{"formula": "beta-SiC", "case": "point defect Mo_Si, 3C polytype, charge 0, spin 1, about Td symmetry, nucleus: Si with 4 C at 1.88 to 1.89 Å, 6.17 Å from the atom with the most spin, mean of 12 alike", "xc": "HSE06", "remark": "the isotropic part lacks core polarization", "²⁹Si isotropic hf coupling (A_xx + A_yy + A_zz)/3 [MHz]": -0.92, "anisotropic ²⁹Si hyperfine constant b (A∥ = a + 2b) [MHz]": -0.07}
{"formula": "diamond cubic Si", "sg": "Fd-3m", "case": "Au on Si's site next to interstitial Cr, charge 0, spin 3/2, about C3v symmetry, nucleus: Si with 4 Si at 2.32 to 2.36 Å, 6.0 Å from the atom with the most spin, mean of 3 alike", "xc": "HSE06", "remark": "may be spin-contaminated; sensitive to the k-mesh; the isotropic part lacks core polarization", "²⁹Si isotropic hf coupling (A_xx + A_yy + A_zz)/3 [MHz]": 3.75, "anisotropic ²⁹Si hyperfine constant b (A∥ = a + 2b) [MHz]": 0.73}
{"formula": "alpha-quartz SiO2", "sg": "P3221, no. 154", "case": "S_O-O_i associate, charge -1, spin 1/2, about C1 symmetry, nucleus: Si with 4 O at 1.64 to 1.77 Å and 1 S at 2.09 Å, 2.09 Å from the atom with the most spin", "xc": "PBEsol on HSE06 geometries", "remark": "this charge is never the stable one; the isotropic part lacks core polarization", "²⁹Si isotropic hf coupling (A_xx + A_yy + A_zz)/3 [MHz]": 14.1, "anisotropic ²⁹Si hyperfine constant b (A∥ = a + 2b) [MHz]": -0.90}